DFT results

Br3Ge [No. 148], on the lattice of SiBr3; HSE06+D3; theoretical E_gap 3.87 eV
NbPdSi [No. 62], +2.4% biaxial strain in the (010) plane, other dimensions held; DFT-HSE06; theoretical E_gap 0.00 eV